formula  symmetry  system  method  remark  volume [Å³/atom]
Ag3PSe4  Pmn21  -0.8% biaxial strain in the (100) plane  hybrid DFT (HSE06)  doubtful: this method may have relaxed the cell to another structure than the given one  25.1
Sr2ZrTaO6  Fm-3m  -1.5% uniaxial strain along [110]  PET-OMat-S (machine-learned potential)  -  13.9
Ga3AlNAs3  P3m1  -  DFT (r2SCAN)  -  19.8
monoclinic AlTa₂W₈  C2/m  -  hybrid DFT (HSE06)  -  16.1
trigonal NaCu₄S₄  P-3m1  -  PET-OMat-S (machine-learned potential)  -  17.1
tetragonal YMn₂B₂  I4/mmm  -  DFT (LDA)  -  11.2
LaIr2Ga2  I4/mmm  -  DFT (r2SCAN)  -  18.8
orthorhombic ordered Cd₀.₅Hg₀.₅S  Pna2₁  biaxial ε∥ = +1.5%, (001) plane  hybrid DFT (HSE06)  -  26.2